First-principles data

| Formula | Symmetry | Theory | Result |
|---|---|---|---|
| L12 HfPt3 | Pm-3m | vdW-DF2 | density of states within about 0.2 eV of the Fermi level 0.188 states/eV per atom; mean Fermi velocity 3.032 10⁵ m/s |
| SrIrRh intermetallic | Imma | hybrid DFT (HSE06) | density of states within about 0.2 eV of the Fermi level 0.557 states/eV per atom; shear modulus (Hill average) 58.24 GPa; Young's modulus (Hill average) 153.3 GPa; Poisson's ratio (Hill average) 0.316; longitudinal speed of sound in a polycrystal 4.387 km/s; transverse speed of sound in a polycrystal 2.274 km/s |